DFT (r2SCAN) gives ordered KLiSe0.5S0.5 [P4mm, No. 99] a computed bandgap of 3.43 eV.